Calculated properties

Task: estimate the transition-state theory on RPBE with r2SCAN+rVV10's prefactor result for a single Mo adatom on two layers of pseudomorphic Ag on Mo(110) (remark: not checked against measurements; a lower site may have been missed; the added element's arrangement is assumed; only a scale, as the barrier is under 3 kT).
Answer: k_hop per path along the easiest direction (T = 100 °C) 1.2e+11 s⁻¹, k_hop per path along the easiest direction (T = 250 °C) 2.7e+11 s⁻¹ and k_hop per path along the easiest direction (T = 400 °C) 4.3e+11 s⁻¹